RbLiPdF$_{6}$ [P312, no. 149] by mBEEF (remark: doubtful) → mean electron mass 7.13 m_e
InGa$_{3}$P$_{3}$Sb [P3m1, no. 156], +0.8% biaxial strain parallel to (11$\bar{2}$0) by PET-OMat-S (machine-learned potential) (remark: without LO-TO splitting) → top optical phonon 342 cm-1
Ta$_{3}$AlC$_{2}$ MAX phase by rVV10 → density of states within about 0.4 eV of the Fermi level 0.190 states/eV per atom
CoBiS [Pmn21], +1.5% biaxial strain in the (010) plane by r2SCAN meta-GGA → lowest optical phonon at the zone centre (negative if imaginary) 83.16 cm⁻¹
SrRuO$_{3}$ [I4/mcm, no. 140], +2% axial strain in the [001] direction by DFT (PBEsol) (remark: without LO-TO splitting) → top optical phonon 670 cm-1
Zr$_{2}$TiSi$_{6}$ [C222, no. 21] by PET-OMat-S (machine-learned potential) → energy of formation -0.5 eV/atom
KMg$_{4}$Sb$_{3}$ [R$\bar{3}$m, no. 166] by r2SCAN meta-GGA → mean electron mass 0.30 m_e
NaGaGeO$_{4}$ [I$\bar{4}$, no. 82] by PET-OMAD-S (machine-learned potential) (remark: without LO-TO splitting) → top optical phonon 809 cm-1
Pb$_{2}$CdS$_{2}$Se [Cm, no. 8], +3% biaxial strain parallel to (001) by DFT (PBEsol) → lowest optical phonon at the zone centre (negative if imaginary) 32.98 cm⁻¹
NaAlSe$_{2}$ [C2/c, no. 15] by HSE06 hybrid DFT → mean distance from Se to its 2 nearest neighbours 2.400 Å
Ti$_{2}$Ru$_{3}$IrAl$_{2}$ [P4/mmm, no. 123] by r2SCAN meta-GGA → lattice constant a 3.030 Å, lattice constant c 12.09 Å, density 9.653 g/cm³, mean distance to the nearest neighbour 2.614 Å
In2GaN2As [P3m1], +4.5% shear strain between [1-100] and [11-20] by SCAN → density of states within about 0.2 eV of the Fermi level 0.075 states/eV per atom